Simulation summary

Task: estimate the HSE result for an O vacancy with 2 N in place of 2 O beside it near the interface of amorphous Al2O3 on bixbyite In2O3(001) (0.1 Å into the amorphous Al2O3 from interface 1) (remark: one site in one model).
Answer: M_tot (spin) for charge state +1 1 μ_B and largest atomic Hirshfeld spin population, on N, charge state +1 0.78 μ_B

Q: What does HSE06 on r2SCAN geometries give for an H atom (neighbours Zn at 1.72 Å (which has 4 O), In at 2.30 Å (6 O); nearest O at 2.40 and 2.52 Å) with the most spin in its sphere at interstitial H (charge 0; as H on metal; nearest metals Zn at 1.7 Å, In at 2.3 Å, Zn at 2.4 Å, Zn at 2.6 Å and In at 3.2 Å) in amorphous In-Zn-O with In:Zn = 2:1 (remark: a learned potential made the glass; the structure isn't a minimum in HSE06; this form is never the stable one in HSE06)?
A: The s contribution to the local spin moment in the PAW sphere is 0.240 electrons.